Crystal; Space group; Case; Method; Lowest Γ-point phonon frequency excluding acoustic modes (imaginary reported as negative) [cm-1]
hexagonal molybdenum mononitride; #194; (112̄0)-plane biaxial strain: +1.2%; r2SCAN meta-GGA; 104.6
SnB2O3H2; P31m; on the lattice of SnB2O3F2; r2SCAN+rVV10; 141.8
H4FeO2Br2; C2/m; -; LDA+U; 28.75
LuCo2Ge2; I4/mmm; +3% uniaxial strain along [001], other dimensions held; DFT (PBEsol); 96.69